## Sc$_3$HfN$_4$ (Cmmm), wavelength: 633, thickness: 10
r2SCAN, for the best-conducting or the mean polarisation results
energy ħω_pl of the lowest plasma resonance (highest-conductivity or mean polarisation): 1.86 eV
interband onset energy (interband ε₂ = 1, best-conducting or average polarisation): 0.55 eV

## FeGaAl$_2$O$_6$ (R3)
r2SCAN+U results
K$_0$: 237 GPa

## Zr$_2$Nb$_4$In (Cmmm)
r²SCAN results
superconducting gap variation over the Fermi surface (r2SCAN): 21 %
clean-limit coherence length: 5 nm
London magnetic penetration depth of the defect-free crystal from r2SCAN: 109 nm
electron–phonon coupling constant times mean square phonon energy in r2SCAN: 324 meV²
Allen-Dynes logarithmic average frequency ω$_{ln}$ calculated with the r2SCAN functional: 10.9 meV

## yttrium tungstate (P$\bar{1}$)
HSE results
calculated band gap: 5.25 eV

## NO2F (P-1)
r2SCAN+rVV10 results
crystallographic density D$_x$: 2.11 g/cm3
cohesion energy: 3.35 eV atom⁻¹
experiment: NO2F (solid): density = 1.92 g/cm³

## CoNi3Be5 (I4mm)
r²SCAN results
shear modulus: 129 GPa
Young's modulus E: 316 GPa

## FeGaN$_2$ (Pna2$_1$)
HSE results
calculated band gap: 3.24 eV

## CaSe$_2$(100) slab (Pa$\bar{3}$)
r²SCAN results
ionization energy: 5.49 eV